Simulation summary

formula, case, functional, remark, "Hf 4f7/2 binding energy (referenced to the vacuum level of the adsorbate-free surface, calibrated to one measured line) [eV]"
surface-fluorinated (-111)-oriented monoclinic HfO₂ (fluorine areal density 18.3 nm⁻²), "surface Hf atom (bonded to 3 O and 4 F, and to F of the adsorbate; 2.2 Å below the adsorbate-free surface's top heavy atom) beside intact adsorbed MoF6, coverage = 0.76/nm2", r²SCAN ΔSCF on r²SCAN+rVV10 geometries, "its lab check passed, but had no case like this; the surface is metastable, as it has a lower form; its calibration, in a metal, may not carry over; a bond of the surface opens; less sure for a transition metal in a compound", 24.90